Task: estimate the r²SCAN result for NiAl (R-3m) (started as CuPt type).
Answer: density of states within about 0.2 eV of the Fermi level 0.376 states/eV per atom and mean Fermi velocity 6.583 10⁵ m/s

Task: estimate the r²SCAN result for MoAl$_{2}$ (P4/mmm) (biaxial ε$_{∥}$ = -1.5%, (001) plane).
Answer: density of states within about 0.2 eV of the Fermi level 0.462 states/eV per atom, mean Fermi velocity 4.628 10⁵ m/s, energy relative to the unstrained cell 5.673 meV/atom and mean in-plane stress, positive in tension -3.238 GPa